Computed values

GGA-PBEsol run on trigonal AgHg₂LaBi₂ (space group #164) finished: calculated band gap = 0.00 eV
r²SCAN run on rhombohedral Au₄In₃Sn₃Sb₂ (space group #160), +1% biaxial strain in the (0001) plane, other dimensions held finished: calculated band gap = 0.00 eV
r²SCAN0 run on orthorhombic CsRbSrH₄ (space group #63), on the lattice of CsRbCaH4 finished: calculated band gap = 4.81 eV
HSE run on monoclinic Mn₃FeB₃C (space group #6), +2.4% biaxial strain in the (001) plane, other dimensions held (remark: doubtful: it relaxed to a cell whose proportions differ from the given one's by over 8%) finished: calculated band gap = 0.00 eV
vdW-DF run on In2Au4BiSb (space group Amm2), +1.6% uniaxial strain along [010], other dimensions held finished: calculated band gap = 0.00 eV
HSE run on monoclinic AgAuGeO₂ (space group #15), on the lattice of AgAuSnO2 finished: calculated band gap = 2.40 eV
HSE run on rhombohedral Sn₃Cd₂S₅ (space group #160) finished: calculated band gap = 1.18 eV
GGA-PBEsol run on rhombohedral V₆Ru₇ (space group #166), +0.75% uniaxial strain along [0001] finished: calculated band gap = 0.00 eV
SCAN+rVV10 run on trigonal HfPt₃Se₆Te₂ (space group #156) finished: calculated band gap = 0.00 eV
LC-ωPBE run on monoclinic YLuGe₂O₇ (space group #5) finished: calculated band gap = 11.26 eV
HSE06+D3 run on monoclinic C₇H₆Cl₄N₂O₂ (space group #9), at 4 GPa finished: calculated band gap = 3.79 eV
HSE run on Sr2SiGeH12 (space group R-3m), -1.2% biaxial strain in the (0001) plane finished: calculated band gap = 2.18 eV